DFT results

| Compound | Symmetry | System | Method | Result |
|---|---|---|---|---|
| In2CuPt9 | P4/mmm | - | r2SCAN | ε′(633 nm) -10; imaginary part of the dielectric constant at a wavelength of 633 nm 30 |
| AlAu2Mg3Ca2 | Cm | - | r2SCAN | density of states at the Fermi energy 0.49 per eV per atom |
| orthorhombic CoMnSi | - | - | r2SCAN | net spin moment 1.32 μB/atom |
| Sc6CuAl5 | Cmmm | - | r2SCAN | rigidity modulus 42.7 GPa; Young's modulus (Y) 109 GPa; Poisson ratio 0.28; crystallographic density D_x 3.42 g/cm^3; bulk modulus 83.7 GPa; universal anisotropic index 6.3 |
| Ga5RuSc | P4/mmm | - | r2SCAN | stiffness coefficient c11 187 GPa; stiffness coefficient c12 33.6 GPa; stiffness coefficient c13 83.5 GPa; stiffness coefficient c33 166 GPa; stiffness coefficient c44 62.7 GPa; stiffness coefficient c66 29.5 GPa |
| Zn5AuAg6 | Immm | - | r2SCAN | ε_2^inter(3 eV) 6.7; ε_2^inter(5 eV) 3.7 |
| Zn3AuPt2Hf3 | P-62m | - | r2SCAN | average volume per atom 17.2 Å³ per atom |
| Ta3HfLaO11 | C2 | - | r2SCAN | Ta 5d PDOS per atom integrated over occupied states 2.3; centroid of the occupied Ta 5d PDOS (E_VBM = 0) -3.80 eV; O 2p PDOS per atom integrated over occupied states 4.9; centroid of the occupied O 2p PDOS (E_VBM = 0) -2.38 eV |
| Mn4Ca3Si4 | I-43m | - | r2SCAN | maximum sphere-projected spin moment 3.31 Bohr magnetons; energy of the lowest competing magnetic order relative to the lowest altermagnetic order -35 meV per magnetic atom |
| MgK6H8 | Fm-3m | - | HSE06 | theoretical VBM–CBM gap 3.35 eV |
| PtNi3 | I4/mmm | - | r2SCAN | Fermi-level DOS including spin-orbit effects 1.18 per eV per atom; SOC-corrected cohesive energy 4.80 eV per atom |
| HgBaSbF | P4/nmm | - | HSE06 | theoretical band gap with SOC 0.00 eV |
| Cr2InNa3O6 | C2/m | - | r2SCAN+U | nearest-neighbour Cr–O distance 2.04 angstrom; nearest-neighbour In–O distance 2.17 angstrom; nearest-neighbour Na–O distance 2.30 angstrom |
| Ba3AlSn3 | C2/m | 119Sn Mössbauer spectrum | r2SCAN | mean isomer shift δ with respect to CaSnO3 or SnO2 2.03 mm/s |
| La2Fe2S5 | Cmc21 | - | r2SCAN | stiffness coefficient c11 144 GPa; stiffness coefficient c12 62.1 GPa; stiffness coefficient c13 54.0 GPa; stiffness coefficient c22 129 GPa; stiffness coefficient c23 45.9 GPa; stiffness coefficient c33 114 GPa |
| Ag2RbPSe3S | Cm | - | r2SCAN+rVV10 | electron density-of-states effective mass 0.20 m_e; conduction-band effective DOS at 300 K 2.3e+18 cm⁻³; spacing of the two lowest CBs 1.95 eV; hole eff. mass 0.53 m_e; DOS effective mass m*_DOS (holes) 0.52 m_e; effective valence band density of states (300 K) 9.3e+18 cm⁻³ |